Task: estimate the r2SCAN+rVV10 result for the reaction Hf-O + H2 → Hf-H + H-O of one molecule with one Hf-O bond in amorphous HfSiO4 network (TS, one site selected for low ETS: d(Hf–O) = 2.1 Å, CN(attacked Hf) = 5 O, CN(leaving O) = 3 Hf, angles to the bond 97° and 108°) (remark: a learned potential made the glass; the attacked bond doesn't fully break).
Answer: distance of the departing oxygen atom from the attacked hafnium atom 2.44 Å, distance between the attacked Hf and the attacking H of the molecule 1.94 Å, distance between the molecule's attacking and transferred hydrogen atoms 1.28 Å and interatomic distance between the departing O and the migrating H 1.06 Å

Task: estimate the r2SCAN+rVV10 result for the reaction Hf-O + CH3OH → Hf-OCH3 + H-O of one molecule with one Hf-O bond in amorphous HfO2 network (at one 2.12 Å bond picked as typical, with the attacked Hf bonded to 6 O, and the leaving O to 4 Hf at angles of 89°, 102° and 137° to the bond, in the product) (remark: a learned potential made the glass; other bonds change too; the molecule falls apart with no barrier).
Answer: distance of the departing oxygen atom from the attacked hafnium atom 3.54 Å, distance between the attacked Hf and the O of the molecule 2.05 Å, interatomic distance between the reacting molecule's O and the migrating H 1.88 Å and interatomic distance between the departing O and the migrating H 0.97 Å

Task: estimate the r2SCAN+rVV10 result for the reaction Hf-O + H2O → Hf-OH + H-O of one molecule with one Hf-O bond in amorphous HfAl2O5 network (at one 3.89 Å bond picked for a low transition state and for a low product, with the attacked Hf bonded to 6 O, and the leaving O to 1 Al and 2 Hf at angles of 64°, 67° and 134° to the bond, in the product) (remark: a learned potential made the glass; other bonds change too; the molecule falls apart with next to no barrier; the attacked bond doesn't fully break).
Answer: distance of the departing oxygen atom from the attacked hafnium atom 3.82 Å, distance between the attacked Hf and the O of the molecule 2.18 Å, interatomic distance between the reacting molecule's O and the migrating H 1.60 Å and interatomic distance between the departing O and the migrating H 1.00 Å

Task: estimate the r2SCAN+rVV10 result for the reaction Hf-O + HF → Hf-F + H-O of one molecule with one Hf-O bond in amorphous Hf2Si2O5N2 network (at one 1.89 Å bond picked as typical, with the attacked Hf bonded to 3 O and 2 N, and the leaving O to 1 Si and 1 Hf at an angle of 157° to the bond, with the molecule beside it, before it reacts) (remark: a learned potential made the glass).
Answer: distance of the departing oxygen atom from the attacked hafnium atom 1.89 Å, distance between the attacked Hf and the F of the molecule 4.19 Å, interatomic distance between the reacting molecule's F and the migrating H 1.00 Å and interatomic distance between the departing O and the migrating H 3.54 Å